Calculated properties

ordered MgSe₀.₅Te₀.₅(11-20) surface (P3m1), 11.0 Å film | HSE06 | E_surf 0.33 J/m^2
Zr5Sn3S (P63/mcm), neutral Zr vacancy (8-fold site), 36-atom cell | PBEsol | average DOS within approximately ±0.4 eV of the Fermi level 0.592 states/eV per atom
MgHfNiZn (F-43m) | r2SCAN+rVV10 | average DOS within approximately ±0.2 eV of the Fermi level 0.508 states/eV per atom | Fermi velocity averaged over the Fermi surface 4.123 10⁵ m/s
indium trichloride (InCl₃) (C2/m) | r2SCAN+D3(BJ) | bulk modulus 17 GPa
HfWSi (Pnma), point defect Sb_{Si}, 1 in 8 | SCAN+rVV10 (remark: doubtful: it includes the strain energy of another functional's geometry) | energy of substitution 2.05 eV
ZrMnRh2 (P4/mmm), neutral B interstitial, 32-atom cell | PBEsol (remark: not the ground state) | average DOS within approximately ±0.4 eV of the Fermi level 0.526 states/eV per atom | spin polarization near the Fermi level -23.58 % | total spin moment m_s of the cell 34.29 μ_B | max. atomic spin moment m_s 3.788 μ_B
YScPd2, (110) film, about 7 Å thick, with Cu for the outermost Pd | WC | vacuum work function 2.68 eV
RuSn₂ (I4/mcm), point defect Bi_{Ru}, 1 in 8 | SevenNet-0 (machine-learned potential) | energy of substitution 2.46 eV
AlSi₂O₆ (C222) | r2SCAN+SOC | average DOS within approximately ±0.4 eV of the Fermi level 0.589 states/eV per atom
La₃Al₄Si₆ (P-3m1), neutral point defect v_{Al} (site 1 of 2), 52-atom cell | r2SCAN | average DOS within approximately ±0.4 eV of the Fermi level 0.278 states/eV per atom
iron difluoride (FeF₂) (Pbcn), (001) slab, 9.8 Å film | HSE06 (remark: not the ground state) | CBM depth below vacuum 2.78 eV
scandium monoselenide (ScSe) (P6₃/mmc), neutral point defect v_{Sc}, 32-atom cell | HISS | average DOS within approximately ±0.4 eV of the Fermi level 0.340 states/eV per atom
Ba₆Bi₃O₂ (I4/mmm), neutral point defect Oᵢ, 33-atom cell | vdW-DF-C09 | average DOS within approximately ±0.4 eV of the Fermi level 0.630 states/eV per atom
ZrPt₃Se₅Te₃ (P3m1) | optB88-vdW | average DOS within approximately ±0.4 eV of the Fermi level 0.334 states/eV per atom
Li3NbO4 (I4/mmm), (100) surface, 4.1 Å film | HSE06 | CBM depth below vacuum 1.76 eV
MnFeAu4Ag12 (P-1) | PBEsol | average DOS within approximately ±0.4 eV of the Fermi level 0.441 states/eV per atom | spin polarization near the Fermi level -37.76 % | isotropic shear modulus μ (Hill approximation) 36.76 GPa | VRH-averaged elastic modulus E 100.9 GPa | maximum zone-centre vibrational frequency of the computational cell 186.6 cm⁻¹ | max. atomic spin moment m_s 4.093 μ_B
Sr₉In₃O₂ (P-3m1), neutral point defect Inᵢ, 28-atom cell, from the pure elements | vdW-DF3-opt1 (remark: doubtful: it includes the strain energy of another functional's geometry) | ΔE_f 1.92 eV
HfTaSe₃Te (P3m1), point defect I_{Te}, 1 in 4 | rVV10 | average DOS within approximately ±0.4 eV of the Fermi level 0.379 states/eV per atom
YZrZn4 (F-43m), neutral Y vacancy, 24-atom cell, from the pure elements | PET-OMat-S (machine-learned potential) | ΔE_f 2.08 eV
CdHg4STe4 (Imm2), (010) surface, 11.3 Å film | r2SCAN | E_surf 0.18 J/m^2
TaW₂Mo₄ (Cm) | PET-OMAD-S (machine-learned potential) | softest optical mode frequency at q = 0 (negative if unstable) 108.9 cm⁻¹
CsHgFCl₂(010) surface (P2₁/m), 11.2 Å film | optB88-vdW | calculated E_gap 2.70 eV
Ca₄Sn₂N(001) surface (I4₁/amd), 7.2 Å film | HSEsol | calculated E_gap 0.00 eV
magnesium orthovanadate (Mg₃V₂O₈) (R-3m), point defect S_{O} (3-fold site), 1 in 32 | LDA (remark: doubtful: it includes the strain energy of another functional's geometry) | energy of substitution 3.67 eV
Sc₃PdAg₂ (P4/mmm) | PET-OMat-S (machine-learned potential) | isotropic shear modulus μ (Hill approximation) 27.48 GPa | VRH-averaged elastic modulus E 74.51 GPa | C11 107.0 GPa | C12 74.62 GPa | C13 76.97 GPa | C33 104.0 GPa
spinel SnGe₂N₄ | r2SCAN | mean atomic volume 11.0 Å³ per atom
Zn2CdIn3P3Se3 (Cm) | PBEsol (remark: doubtful) | static dielectric constant κ 13.3
Mg₂WMoO₆ (R3), point defect N_{O} (site 2 of 2), 1 in 24 | PBEsol+DMFT | largest local d moment surviving at long times in the paramagnet 2.489 μ_B | maximum equal-time d-shell moment 2.745 μ_B
Y4Hf2As5P (Cm) | r2SCAN | ΔE_f -1.62 eV per atom
Mo4P3As5 (Cm), neutral O interstitial, 36-atom cell | PBEsol | average DOS within approximately ±0.4 eV of the Fermi level 0.339 states/eV per atom
Au₂CuIn₂Sn (R3m), neutral point defect Cu_{Au} (next to 1 Cu, 4 In and 3 Sn), 24-atom cell | PBEsol | average DOS within approximately ±0.4 eV of the Fermi level 0.358 states/eV per atom
Sc₅PdGa₄(110) surface (P4/mmm), 4.7 Å film | r2SCAN | average nearest-neighbor distance 2.809 Å | geometric slab thickness excluding atomic radii 2.713 Å | smallest interatomic separation 2.657 Å